NbN(100)/single-layer MoSSe (S side down) contact
functional: r2SCAN+rVV10
work per unit area to rigidly separate the interface: 1.35 J/m2
interfacial spacing: 2.69 angstrom
work function Φ of the contact: 3.20 eV
change in vacuum level upon adsorption of the 2D material: 0.870 eV

Os(101̄0)/single-layer PtSe₂ contact
functional: r2SCAN+rVV10
remark: the sheet didn't stay whole
work per unit area to rigidly separate the interface: 2.09 J/m2
interfacial spacing: 2.09 angstrom
work function Φ of the contact: 5.18 eV
change in vacuum level upon adsorption of the 2D material: -0.0884 eV

monolayer PbI2 on TiTe2
functional: r2SCAN+rVV10
work per unit area to rigidly separate the interface: 0.189 J/m2
interfacial spacing: 3.72 angstrom
work function Φ of the contact: 5.03 eV
change in vacuum level upon adsorption of the 2D material: -0.101 eV

Al(111)/single-layer BiOI contact
functional: r2SCAN+rVV10
work per unit area to rigidly separate the interface: 0.295 J/m2
interfacial spacing: 3.58 angstrom
work function Φ of the contact: 4.12 eV
change in vacuum level upon adsorption of the 2D material: 0.262 eV

Ti₂CCl₂/single-layer ZrS₂ contact
functional: r2SCAN+rVV10
work per unit area to rigidly separate the interface: 0.243 J/m2
interfacial spacing: 3.32 angstrom
work function Φ of the contact: 4.65 eV
change in vacuum level upon adsorption of the 2D material: 0.668 eV

Mo(110)/single-layer phosphorene contact
functional: r2SCAN+rVV10
remark: the sheet didn't stay whole
work per unit area to rigidly separate the interface: 4.73 J/m2
interfacial spacing: 1.98 angstrom
work function Φ of the contact: 4.65 eV
change in vacuum level upon adsorption of the 2D material: -0.235 eV

Ta(110)/single-layer MoSe₂ contact
functional: r2SCAN+rVV10
work per unit area to rigidly separate the interface: 1.81 J/m2
interfacial spacing: 2.36 angstrom
work function Φ of the contact: 4.89 eV
change in vacuum level upon adsorption of the 2D material: -0.329 eV

PtTe₂/single-layer MoS₂ contact
functional: r2SCAN+rVV10
work per unit area to rigidly separate the interface: 0.286 J/m2
interfacial spacing: 3.45 angstrom
work function Φ of the contact: 4.39 eV
change in vacuum level upon adsorption of the 2D material: 0.190 eV

monolayer WSe2 on HfSiS
functional: r2SCAN+rVV10
work per unit area to rigidly separate the interface: 0.303 J/m2
interfacial spacing: 3.43 angstrom
work function Φ of the contact: 4.70 eV
change in vacuum level upon adsorption of the 2D material: 0.0329 eV

monolayer arsenene on CoSi2(111)
functional: r2SCAN+rVV10
work per unit area to rigidly separate the interface: 0.634 J/m2
interfacial spacing: 2.46 angstrom
work function Φ of the contact: 5.28 eV
change in vacuum level upon adsorption of the 2D material: -0.828 eV

HfTe₂/single-layer WS₂ contact
functional: r2SCAN+rVV10
work per unit area to rigidly separate the interface: 0.261 J/m2
interfacial spacing: 3.53 angstrom
work function Φ of the contact: 4.89 eV
change in vacuum level upon adsorption of the 2D material: -0.00633 eV

TiN(100)/single-layer BiOCl contact
functional: r2SCAN+rVV10
work per unit area to rigidly separate the interface: 0.542 J/m2
interfacial spacing: 2.90 angstrom
work function Φ of the contact: 2.89 eV
change in vacuum level upon adsorption of the 2D material: 1.20 eV

Zn(0001)/single-layer SnSe₂ contact
functional: r2SCAN+rVV10
work per unit area to rigidly separate the interface: 0.694 J/m2
interfacial spacing: 2.82 angstrom
work function Φ of the contact: 4.33 eV
change in vacuum level upon adsorption of the 2D material: 0.736 eV

Ni(100)/single-layer antimonene contact
functional: r2SCAN+rVV10
work per unit area to rigidly separate the interface: 1.90 J/m2
interfacial spacing: 2.16 angstrom
work function Φ of the contact: 5.06 eV
change in vacuum level upon adsorption of the 2D material: -0.627 eV

Al(111)/single-layer WSSe (S side down) contact
functional: r2SCAN+rVV10
work per unit area to rigidly separate the interface: 0.387 J/m2
interfacial spacing: 3.27 angstrom
work function Φ of the contact: 4.19 eV
change in vacuum level upon adsorption of the 2D material: -0.414 eV

monolayer SnO on HfN(100)
functional: r2SCAN+rVV10
work per unit area to rigidly separate the interface: 1.09 J/m2
interfacial spacing: 2.97 angstrom
work function Φ of the contact: 2.25 eV
change in vacuum level upon adsorption of the 2D material: 1.30 eV

monolayer PtSe2 on MoSi2(110)
functional: r2SCAN+rVV10
work per unit area to rigidly separate the interface: 1.11 J/m2
interfacial spacing: 2.62 angstrom
work function Φ of the contact: 4.11 eV
change in vacuum level upon adsorption of the 2D material: 0.735 eV

Pd(110)/single-layer phosphorene contact
functional: r2SCAN+rVV10
remark: the sheet didn't stay whole
work per unit area to rigidly separate the interface: 2.75 J/m2
interfacial spacing: 1.80 angstrom
work function Φ of the contact: 4.84 eV
change in vacuum level upon adsorption of the 2D material: -0.169 eV

TaSe₂/single-layer WSi₂N₄ contact
functional: r2SCAN+rVV10
work per unit area to rigidly separate the interface: 0.308 J/m2
interfacial spacing: 3.37 angstrom
work function Φ of the contact: 5.61 eV
change in vacuum level upon adsorption of the 2D material: -0.437 eV

Sb(0001)/single-layer WSSe (S side down) contact
functional: r2SCAN+rVV10
work per unit area to rigidly separate the interface: 0.253 J/m2
interfacial spacing: 3.45 angstrom
work function Φ of the contact: 4.18 eV
change in vacuum level upon adsorption of the 2D material: -0.626 eV

ZrTe₂/single-layer SnS contact
functional: r2SCAN+rVV10
work per unit area to rigidly separate the interface: 0.315 J/m2
interfacial spacing: 3.32 angstrom
work function Φ of the contact: 5.02 eV
change in vacuum level upon adsorption of the 2D material: -0.223 eV

ZrSiTe/single-layer Bi₂Se₃ contact
functional: r2SCAN+rVV10
work per unit area to rigidly separate the interface: 0.260 J/m2
interfacial spacing: 3.45 angstrom
work function Φ of the contact: 4.92 eV
change in vacuum level upon adsorption of the 2D material: 0.120 eV

monolayer WSSe (Se side down) on Pd(111)
functional: r2SCAN+rVV10
work per unit area to rigidly separate the interface: 1.17 J/m2
interfacial spacing: 2.44 angstrom
work function Φ of the contact: 5.28 eV
change in vacuum level upon adsorption of the 2D material: -0.0446 eV

PtTe/single-layer WSe₂ contact
functional: r2SCAN+rVV10
work per unit area to rigidly separate the interface: 0.329 J/m2
interfacial spacing: 3.48 angstrom
work function Φ of the contact: 4.79 eV
change in vacuum level upon adsorption of the 2D material: -0.0492 eV